Computed values

Compound & Case & Method & Remark & Result \\
\hline
a free-standing (111) film of 5 cation layers cut from polar orthorhombic (Pca21) ZrO2 & polar axis c, with 4 H2O taken up on each face per 46 Å² cell & one-shot HSE06 on r2SCAN+rVV10 orbitals and geometries & the same calculation in r2SCAN+rVV10 missed its lab check; includes the effect of the field from its faces' net charge & energy change from the bare film (per H2O taken up, negative if favorable) -0.965 eV \\
slab model of the orthorhombic Pca21 Hf$_{0.5}$Zr$_{0.5}$O$_2$ (111) surface (free-standing, 5 cation layers) & c as the polar axis, Hf layers alternating with Zr layers, each surface carrying 6 adsorbed H$_2$O per 45 Å² & PBEsol on r2SCAN+rVV10 geometries & the same calculation in r2SCAN+rVV10 missed its lab check; includes the effect of the field from its faces' net charge & energy change from the bare film (per H2O taken up, negative if favorable) -0.990 eV \\
slab model of the orthorhombic Pca21 HfO$_2$ (100) surface (free-standing, 2 cation layers) & P ∥ c, 2 × (O → 2 F) per face, 25 Å² cell & LDA on r2SCAN+rVV10 geometries & not checked against measurements; rough, as the bare film leaves this phase & energy change from the bare film (per O replaced by 2 F, taking up HF and giving off H2O, negative if favorable) -2.227 eV \\
freestanding anatase-phase (I41/amd) TiO$_2$ nanosheet with (001) faces and 6 cation layers & 2 by 2 cell, each surface having taken up 1 NH$_3$ for every 57 Å² & r2SCAN+rVV10 & - & energy change from the bare film (per NH3 taken up, negative if favorable) -1.176 eV \\
unsupported (0001) nanosheet of 4 cation layers taken from the wurtzite polymorph of ZnO (P6_3mc) & 2×2 slab model with a 36 Å² cross section, F⁻/H⁺ added to the positive/negative side, 2 per side & PBEsol on r2SCAN+rVV10 geometries & not checked against measurements; rough, as the bare film leaves this phase & energy change from the bare film (per pair of charges put on the faces, taking up HF, negative if favorable) -1.832 eV \\
unsupported (0001) nanosheet of 3 cation layers taken from the wurtzite polymorph of GaN (P6_3mc) & 2×2 supercell, 3 OH⁻ adsorbed on the positive surface and as many H⁺ on the negative surface per 35 Å² cell & HSE06 on r2SCAN+rVV10 geometries & not checked against measurements; rough, as the bare film leaves this phase & energy change from the bare film (per pair of charges put on the faces, taking up H2O, negative if favorable) -2.216 eV \\